First-principles data

r2SCAN+rVV10 gives TiNbRh6In4 (I4/mmm) (remark: doubtful: it includes the strain energy of another functional's geometry) an E_mix (ref. TiRh₃In₂ and NbRh₃In₂, both P4/mmm) of 18.29 meV atom⁻¹.